DFT results

[DFT (r2SCAN)] InGaZnO₄ in a low-density amorphous state at 5.53 g/cm³, Zn atom (bonded to 4 O; 3.01 Å from the defect) at interstitial H (charge -1; as H on metal; nearest metals Zn at 1.7 Å, Zn at 1.9 Å, Zn at 2.1 Å, Ga at 2.7 Å and Zn at 2.7 Å) (remark: not checked against measurements; a learned potential made the glass; usually not the lowest form at this charge; without the cell's charged background, about 0.2 eV higher per unit of positive charge; with the core hole its sign may differ): Zn 1s binding energy shift without final-state effects, relative to the Zn average in the defect-free film = -0.06 eV, initial-state ΔBE(Zn 1s) vs. the same atom without the defect = -0.05 eV
[DFT (r2SCAN)] amorphous In-Ga-Zn-O (In:Ga:Zn = 1:3:6), Zn atom (bonded to 4 O; 3.90 Å from the defect) at an O vacancy holding one H (charge -1; as H on metal; the missing O was bonded to 1 In, 2 Ga and 1 Zn; nearest metals Ga at 1.7 Å, Ga at 1.7 Å, Zn at 1.9 Å, In at 2.6 Å and Ga at 3.2 Å) (remark: not checked against measurements; a learned potential made the glass; metals trap two of the electrons, and in HSE06 such forms are almost never as stable as charge +1; without the cell's charged background, about 0.2 eV higher per unit of positive charge; with the core hole its sign may differ): Zn 1s binding energy shift without final-state effects, relative to the Zn average in the defect-free film = 0.12 eV, initial-state ΔBE(Zn 1s) vs. the same atom without the defect = -0.11 eV
[DFT (r2SCAN)] amorphous In-Ga-Zn oxide (In:Ga:Zn = 3:1:2), Zn atom (bonded to 4 O; to 5 O without the defect; 3.34 Å from the defect) at an O vacancy holding two H (charge 0; as two H on metals; the missing O was bonded to 2 In, 1 Ga and 1 Zn; nearest metals In at 2.1 Å, In at 2.1 Å, Ga at 2.3 Å, Zn at 2.8 Å and Ga at 3.3 Å) (remark: not checked against measurements; a learned potential made the glass; includes a lasting rearrangement of the glass; with the core hole its sign may differ): Zn 1s binding energy shift without final-state effects, relative to the Zn average in the defect-free film = 0.09 eV, initial-state ΔBE(Zn 1s) vs. the same atom without the defect = 0.61 eV
[DFT (r2SCAN)] amorphous In-Ga-Zn-O (In:Ga:Zn = 1:1:4), Zn atom (bonded to 4 O; 3.62 Å from the defect) at interstitial H (charge +1; as a hydroxyl; nearest metals Zn at 2.5 Å, In at 2.6 Å, Ga at 2.7 Å, In at 2.8 Å and Zn at 2.9 Å) (remark: not checked against measurements; a learned potential made the glass; without the cell's charged background, about 0.2 eV higher per unit of positive charge; with the core hole its sign may differ): Zn 1s binding energy shift without final-state effects, relative to the Zn average in the defect-free film = -0.04 eV, initial-state ΔBE(Zn 1s) vs. the same atom without the defect = 0.05 eV
[DFT (r2SCAN)] amorphous In-Ga-Zn-O (In:Ga:Zn = 2:1:2), Zn atom (neighbours O at 1.92, 1.94 and 1.96 Å; H at 1.72 Å; nearest metal Zn at 2.87 Å; 1.72 Å from the defect) at an O vacancy holding one H (charge +1; as H on metal; the missing O was bonded to 2 In and 2 Zn; nearest metals Zn at 1.8 Å, Zn at 1.9 Å, In at 2.2 Å, In at 2.6 Å and Ga at 3.4 Å) (remark: not checked against measurements; a learned potential made the glass; without the cell's charged background, about 0.2 eV higher per unit of positive charge; with the core hole its sign may differ): Zn 1s binding energy shift without final-state effects, relative to the Zn average in the defect-free film = 0.78 eV, initial-state ΔBE(Zn 1s) vs. the same atom without the defect = 0.91 eV
[DFT (r2SCAN)] amorphous Ga-Zn oxide (Ga:Zn = 1:5), Zn atom (bonded to 4 O; 3.35 Å from the defect) at an O vacancy holding one H (charge -1; as H on metal; the missing O was bonded to 4 Zn; nearest metals Zn at 1.4 Å, Zn at 1.6 Å, Zn at 1.8 Å, Zn at 2.2 Å and Zn at 3.6 Å) (remark: not checked against measurements; a learned potential made the glass; metals trap two of the electrons, and in HSE06 such forms are almost never as stable as charge +1; without the cell's charged background, about 0.2 eV higher per unit of positive charge; with the core hole its sign may differ): Zn 1s binding energy shift without final-state effects, relative to the Zn average in the defect-free film = -0.06 eV, initial-state ΔBE(Zn 1s) vs. the same atom without the defect = 0.03 eV
[DFT (r2SCAN)] amorphous In-Ga-Zn-O (In:Ga:Zn = 2:1:1), Zn atom (bonded to 4 O; 2.01 Å from the defect) at an O vacancy (charge +2; the missing O was bonded to 2 Ga and 1 Zn; nearest metals Zn at 2.0 Å, Ga at 2.2 Å, Ga at 2.3 Å, Ga at 2.5 Å and Ga at 3.3 Å) (remark: not checked against measurements; a learned potential made the glass; without the cell's charged background, about 0.2 eV higher per unit of positive charge; with the core hole its sign may differ): Zn 1s binding energy shift without final-state effects, relative to the Zn average in the defect-free film = 0.63 eV, initial-state ΔBE(Zn 1s) vs. the same atom without the defect = 0.48 eV
[DFT (r2SCAN)] amorphous Ga-Zn-O with Ga:Zn = 1:2, Zn atom (bonded to 3 O; to 4 O without the defect; 2.49 Å from the defect) at an O vacancy (charge +2; the missing O was bonded to 1 Ga and 2 Zn; nearest metals Zn at 2.5 Å, Zn at 2.5 Å, Ga at 2.9 Å, Ga at 3.1 Å and Ga at 3.4 Å) (remark: not checked against measurements; a learned potential made the glass; includes a lasting rearrangement of the glass; without the cell's charged background, about 0.2 eV higher per unit of positive charge; with the core hole its sign may differ): Zn 1s binding energy shift without final-state effects, relative to the Zn average in the defect-free film = 0.76 eV, initial-state ΔBE(Zn 1s) vs. the same atom without the defect = 0.70 eV